crystal	space group	functional	remark	surface energy [J/m²]
rhombohedral Cl1 Cu1 O2 Sr2(0001)	R3̄m, No. 166	r2SCAN+rVV10	may be polar	1.6